First-principles data

- Pb₂Hg₂STe₃ in P3m1, trigonal: LAK (remark: doubtful: the gap is so narrow that the bands may be crossed or inverted) calculated energy band gap 0.10 eV
- α-Li₂O: GW (G0W0@PBE) calculated lowest direct bandgap 7.897 eV
- Pb₄Fe₃O₈I in P4/mmm, tetragonal, under 3 GPa: GGA-PBEsol mean density of states in a window of roughly ±0.4 eV centred on E_F 0.406 states/eV per atom, near-E_F spin polarization -67.09 %, maximum local spin moment 3.505 μB
- Pt2Cu3 in R-3m: r²SCAN crystallographic density D_x 14.52 g/cm³, ⟨d_NN⟩ 2.557 Å, a-axis lattice constant 2.681 Å, cell length c 32.02 Å, Pt-site bond length averaged over the 12 nearest neighbours 2.728 Å
- Ba₂Ga₃Al₄Ge in P4̄m2, tetragonal: optB88-vdW mean density of states in a window of roughly ±0.2 eV centred on E_F 0.230 states/eV per atom
- CI4 in I-42m, +0.8% uniaxial strain along [110]: rev-vdW-DF2 E_strain 0.068 meV atom⁻¹, axial stress under uniaxial loading (tensile positive) 0.105 GPa
- SnCdTeSe in P4/mmm, tetragonal: MS-B86bl mean density of states in a window of roughly ±0.2 eV centred on E_F 0.173 states/eV per atom, average Fermi velocity 7.744 10⁵ m/s
- Li₃ScAs₂ in P3̄m1, trigonal: SevenNet-l3i5 (machine-learned potential) mean atomic volume 16.4 Å³/atom
- Ni₃In in P6₃/mmc, hexagonal, under 4 GPa: GGA-PBEsol mean atomic volume 12.2 Å³/atom
- TeO₂Br₂ in P4/mmm, tetragonal: rev-vdW-DF2 power reflection coefficient at 589 nm 17.94 %, real refractive index (589 nm) 1.876, extinction coefficient at 589 nm 0.934, real refractive index (193 nm) 1.720, extinction coefficient at 193 nm 0.794
- CrBiO₃ in Pm3̄m, cubic: PBEsol+DMFT largest screened d-shell local moment in the paramagnetic phase 2.849 μB, max. instantaneous d moment 3.003 μB
- Hf3VS8 in R-3m: r2SCAN+D3(BJ) near-E_F spin polarization 82.64 %
- KIrS₂ in P3̄m1, trigonal: MACE-MPA-0+D3(BJ) (machine-learned potential) lowest optical phonon frequency at Γ (imaginary shown as negative) 92.04 cm-1
- MgZnSnO₄ in Cm, monoclinic: HSE calculated lowest direct bandgap 3.609 eV, median photon energy hν for optical transitions 11.16 eV
- BaV₃O₈ in C2/m, monoclinic: GGA-PBEsol mean density of states in a window of roughly ±0.4 eV centred on E_F 0.309 states/eV per atom, near-E_F spin polarization 77.82 %, maximum local spin moment 0.806 μB
- Sc₂InGaO₆ in R3, rhombohedral, +1.5% [112̄0] uniaxial strain: r²SCAN E_strain 1.736 meV atom⁻¹, axial stress under uniaxial loading (tensile positive) 3.358 GPa